Calculated properties

## gaseous CH2CHO⁺, singlet, rearranged, cation of: vinoxy radical
ωB97X-D3(BJ) results
zero-point energy correction: 1.235 eV
lowest harmonic vibrational frequency: 622 1/cm
harmonic wavenumber of the highest-frequency mode: 3282 1/cm

## gaseous Hf(OMe)4(PH3)⁻, doublet, anion of: tetramethoxo(phosphine)hafnium
ωB97X-D3(BJ) results
remark: the ion is at best metastable
zero-point energy correction: 5.120 eV

## gaseous BBr3(OMe2)⁺, doublet, cation of: tribromo(dimethyl ether)boron
ωB97X-D3(BJ) results
zero-point energy correction: 2.446 eV

## gaseous Hf(NCO)⁻, triplet, anion of: (isocyanato)hafnium
ωB97X-D3(BJ) results
zero-point energy correction: 0.335 eV
lowest harmonic vibrational frequency: 65 1/cm
harmonic wavenumber of the highest-frequency mode: 2285 1/cm

## gaseous HfCp2Br2⁻, doublet, anion of: dibromobis(cyclopentadienyl)hafnium
ωB97X-D3(BJ) results
zero-point energy correction: 4.638 eV

## gaseous GaEt3, name: triethylgallium (TEGa)
ωB97X-D3(BJ) results
zero-point energy correction: 5.295 eV

## gaseous CuH(hfac), name: (hexafluoroacetylacetonato)hydridocopper
ωB97X-D3(BJ) results
zero-point energy correction: 2.039 eV

## gaseous SiCl3(OAc), name: (acetato)trichlorosilane
ωB97X-D3(BJ) results
zero-point energy correction: 1.587 eV

## gaseous RuHCl2⁺, triplet, cation of: dichlorohydridoruthenium
ωB97X-D3(BJ) results
zero-point energy correction: 0.275 eV

## gaseous GeCl3(OSiH3), name: trichloro(siloxy)germane
ωB97X-D3(BJ) results
zero-point energy correction: 0.944 eV

## gaseous Hf(OH)3⁻, singlet, anion of: trihydroxohafnium
ωB97X-D3(BJ) results
zero-point energy correction: 0.937 eV
lowest harmonic vibrational frequency: 83 1/cm
harmonic wavenumber of the highest-frequency mode: 3795 1/cm

## gaseous C2F6⁺, doublet, cation of: hexafluoroethane
ωB97X-D3(BJ) results
zero-point energy correction: 0.783 eV
lowest harmonic vibrational frequency: 19 1/cm
harmonic wavenumber of the highest-frequency mode: 1506 1/cm